{"compound": "tetragonal La6YSe8", "space_group": "I4/mmm", "system": "neutral antisite Y on the La sublattice, 30-atom simulation cell, with respect to the elemental phases", "method": "DFT (PBEsol)", "E_f [eV]": 0.38}
{"compound": "Sr3Gd4O9", "space_group": "R3", "system": "neutral Gd vacancy (site 4 of 4), 32-atom cell, from the pure elements", "method": "hybrid DFT (HSE06)", "remark": "doubtful: it includes the strain energy of another functional's geometry", "E_f [eV]": 13.46}
{"compound": "tetragonal Mg2HfO4", "space_group": "I41/amd", "system": "neutral antisite Mg on the Hf sublattice, 28-atom simulation cell, with respect to the elemental phases", "method": "hybrid DFT (HSE06)", "remark": "doubtful: two programs disagree under PBEsol", "E_f [eV]": 8.65}
{"compound": "trigonal ordered Ga0.25Al0.75Sb", "space_group": "P3m1", "system": "neutral antisite Sb on the Ga sublattice, 32-atom simulation cell, with respect to the elemental phases", "method": "PET-OMat-S (machine-learned potential)", "E_f [eV]": 1.47}
{"compound": "ZnSnO3", "space_group": "Pnc2", "system": "neutral Sn-on-Zn antisite, 40-atom cell, from the pure elements", "method": "DFT (LDA)", "remark": "doubtful: it includes the strain energy of another functional's geometry", "E_f [eV]": 1.09}
{"compound": "cubic SnGe4SiN8", "space_group": "F-43m", "system": "neutral antisite Ge on the N sublattice (next to 3 Ge and 1 Si), 28-atom simulation cell, with respect to the elemental phases", "method": "DFT (PBEsol)", "E_f [eV]": 5.43}
{"compound": "tetragonal ZrTa2Ir9", "space_group": "P4/mmm", "system": "neutral Ir vacancy defect (site 3 of 4), 24-atom simulation cell, with respect to the elemental phases", "method": "DFT (PBEsol)", "E_f [eV]": 3.53}
{"compound": "tetragonal Pd6CuGa", "space_group": "P4/mmm", "system": "neutral Pd vacancy defect (site 1 of 2), 32-atom simulation cell, with respect to the elemental phases", "method": "MACE-MPA-0 (machine-learned potential)", "E_f [eV]": 1.07}
{"compound": "orthorhombic ordered Cd0.6Zn0.4S", "space_group": "Imm2", "system": "neutral native Cd interstitial, 30-atom simulation cell, with respect to the elemental phases", "method": "DFT (r2SCAN)", "E_f [eV]": 3.42}
{"compound": "Ta2VPd9", "space_group": "P4/mmm", "system": "neutral N interstitial, 24-atom cell, from the pure elements", "method": "BEEF-vdW", "remark": "not the ground state; doubtful: it includes the strain energy of another functional's geometry", "E_f [eV]": 0.77}
{"compound": "monoclinic FeNiSb6", "space_group": "C2/m", "system": "neutral Sb vacancy defect (site 4 of 4), 32-atom simulation cell, with respect to the elemental phases", "method": "hybrid DFT (HSE06)", "remark": "doubtful: it includes the strain energy of another functional's geometry", "E_f [eV]": 3.00}
{"compound": "triclinic Zr2TaSe5Te", "space_group": "P1", "system": "neutral native Ta interstitial, 36-atom simulation cell, with respect to the elemental phases", "method": "rev-vdW-DF2", "remark": "doubtful: it includes the strain energy of another functional's geometry", "E_f [eV]": 0.50}
{"compound": "triclinic TlCuTiTe3", "space_group": "P-1", "system": "neutral antisite Te on the Ti sublattice, 36-atom simulation cell, with respect to the elemental phases", "method": "PET-OMat-S (machine-learned potential)", "E_f [eV]": 2.73}
{"compound": "monoclinic Cs2SiS3", "space_group": "C2/m", "system": "neutral antisite S on the Si sublattice, 36-atom simulation cell, with respect to the elemental phases", "method": "DFT (PBEsol)", "E_f [eV]": 3.61}
{"compound": "rhombohedral Ba8Rh3Ag", "space_group": "R-3m", "system": "neutral Ba vacancy defect (next to 3 Rh), 24-atom simulation cell, with respect to the elemental phases", "method": "r2SCAN+SOC", "remark": "doubtful: it includes the strain energy of another functional's geometry", "E_f [eV]": 2.76}
{"compound": "IrBiO4", "space_group": "P-1", "system": "neutral Ir-on-Bi antisite, 36-atom cell, from the pure elements", "method": "r2SCAN+SOC", "remark": "doubtful: it includes the strain energy of another functional's geometry", "E_f [eV]": 2.56}
{"compound": "antiperovskite Co3PdN", "system": "neutral N vacancy defect, 40-atom simulation cell, with respect to the elemental phases", "method": "hybrid DFT (HSE06)", "remark": "doubtful: it includes the strain energy of another functional's geometry", "E_f [eV]": 0.78}
{"compound": "Sc2Ir5P2", "space_group": "P4/mmm", "system": "neutral Ir vacancy (12-fold site), 36-atom cell, from the pure elements", "method": "N12", "remark": "doubtful: it includes the strain energy of another functional's geometry", "E_f [eV]": 2.55}
{"compound": "orthorhombic ordered Zr1.5Ti1.5Au", "space_group": "Pmm2", "system": "neutral antisite Zr on the Au sublattice (site 1 of 2), 32-atom simulation cell, with respect to the elemental phases", "method": "WC", "remark": "doubtful: it includes the strain energy of another functional's geometry", "E_f [eV]": 2.16}
{"compound": "tetragonal Y2Co4Si3P", "space_group": "P4mm", "system": "neutral Si vacancy defect (site 3 of 3), 40-atom simulation cell, with respect to the elemental phases", "method": "MACE-MPA-0 (machine-learned potential)", "E_f [eV]": 3.13}
{"compound": "tetragonal TiAu", "space_group": "P4/mmm", "system": "neutral interstitial H, in the gold-rich limit, using a cell of 32 atoms", "method": "DFT (PBEsol)", "E_f [eV]": -0.31}
{"compound": "Cu2BiInSe4", "space_group": "I-42m", "system": "neutral Se vacancy, 32-atom cell, from the pure elements", "method": "r2SCAN+SOC", "remark": "doubtful: it includes the strain energy of another functional's geometry", "E_f [eV]": 1.65}
{"compound": "hexagonal ZrPtAl", "space_group": "P-62c", "system": "neutral interstitial Xe, 36-atom simulation cell, with respect to the elemental phases", "method": "TM", "remark": "doubtful: it includes the strain energy of another functional's geometry", "E_f [eV]": 9.86}
{"compound": "RuNi3Si4", "space_group": "R3", "system": "neutral Si vacancy (next to 5 Ni, 2 Ru and 6 Si), 32-atom cell, from the pure elements", "method": "hybrid DFT (HSE06)", "remark": "doubtful: it includes the strain energy of another functional's geometry", "E_f [eV]": 0.73}